{"formula": "amorphous form of InGaZnO4", "case": "In atom (bonded to 6 O; 2.71 Å from the defect) at interstitial H (charge -1; as H on metal; nearest metals Ga at 1.6 Å, Ga at 2.6 Å, In at 2.7 Å, Zn at 2.9 Å and Ga at 3.0 Å)", "xc": "r2SCAN", "remark": "such values missed their lab check, which had only other elements; a learned potential made the glass; usually not the lowest form at this charge", "indium-115 quadrupolar coupling C_Q [MHz]": 182, "EFG asymmetry parameter η": 0.86}